First-principles data

compound, space group, system, functional, remark, result
a-SiO2 with 4.1 surface OH sites per nm², -, "band of the O-C stretch of CH3 bonded to O (mixed with the antisymmetric Si-O stretch of O bonded to two Si; the lower in wavenumber of 2 such; one mode per cell) at the reacting site after the step O-H* + SiPh(OMe)3 → O-SiPh(OMe)2* + MeOH, computational cell 1.5 nm² in area", r2SCAN+rVV10, "one small patch, and a learned potential made the glass; the product may have lower forms", band composition (share of the assigned motion) 45 %
beta-Si3N4, P63/m, "Ge on Si's site next to interstitial H, net spin 1 μB at charge -2 and 0 μB at charge -3, in a metastable form at charge -3", DD-r2SCAN, "it has rearranged away from the named sites; one charge is never the lowest (negative U); the pair isn't bound at some charges; such barriers missed their lab check, and real ones can be far lower", "classical thermal barrier for electron capture from the 1D configuration-coordinate model, starting charge state -2 0.08 eV; Marcus barrier for conduction-band electron capture by the -2 charge state 0.08 eV"
w-aluminum nitride, -, "Y(Al)-C(N) complex, 0 charge state, S = 1/2, near-C3v symmetry", DD-PBE0 on HSE06 geometries, -, spin population summed over all Al atoms 0.04 electrons; spin population summed over all C atoms 0.70 electrons; spin population summed over all N atoms 0.16 electrons; spin population summed over all Y atoms 0.10 electrons
monoclinic HfO2(-111) hydroxylated to 2.3 terminal OH/nm² and 2.3 bridging OH/nm², -, "reaction O-AlEt2* + H2O → O-AlEt(OH)* + C2H6 (co-reactant's ligand exchange; following O-H* + AlEt3 → O-AlEt2* + C2H6; the grafted Al is bonded to one O and one OH of the surface), simulation box cross-sectional area: 1.31 nm2", rev-vdW-DF2//r2SCAN+rVV10, not checked against measurements, "pre-reaction adsorption energy (negative = energetically favorable) -1.29 eV; ΔE_rxn (separated reactants → separated products) -2.14 eV; E(separated products) − E(separated reactants) at the best site found -2.19 eV; energy of the adsorbed products relative to the separated reactants, prior to desorption -2.45 eV; energy cost of releasing the product molecule from the surface into the gas phase 0.31 eV"
interstitial O atom in the vicinity of the a-SiO2/a-InGaZnO4 interface, -, "1.8 Å into the amorphous SiO2 from interface 1, bonded to 2 Si at charge +2, bonded to 2 Si at charge -2, Fermi level at the VBM of amorphous InGaZnO4, against O2 molecules", HISS, one site in one model; includes a wider rearrangement of the stack; the defect moves or rebonds away from this site; not converged with the cell's size; an unsure charge correction; its depth differs with its charge; not checked against measurements, "formation energy, charge state +2 -1.32 eV"
silicon (100) surface in the 2×1 reconstruction with one fluorine atom bonded to each dimer atom, -, "surface F atom (bonded to Si, and to Zr of the adsorbate; level with the adsorbate-free surface's top heavy atom) beside reacted ZrCp(NMe2)3 (split into C9H17FN2Zr (with F from the slab, on F) and C2H6N (on Si)), θ = 0.85 nm⁻²", HSE06 ΔSCF on r2SCAN+rVV10 geometries, "its lab check passed, but had no case like this; other products may be lower", binding energy E_b of the fluorine 1s level with respect to the vacuum level of the surface without adsorbates (calibrated to one measured line) 691.95 eV
tungsten (W), "Pm-3n, No. 223", "A15 structure, uniaxial tension along [111], all other stress components relaxed", RPBE, not checked against measurements; the functionals may not fail in the same way, engineering tensile strain at peak stress 35 %
the reaction Ir(C2H4)2(acac)* → Ir(C2H4)(acac)* + C2H4* on Ir(211) precovered with 2.2 Si per nm², -, "1.82 nm² cell, acac: acetylacetonate", rev-vdW-DF2, "this method missed its lab check on clean surfaces' barriers; only an estimate, as no saddle converged; the clean surface's value is doubtful; it binds differently on the clean surface", ΔE_TS relative to the clean surface (gas-phase reference for both) -0.04 eV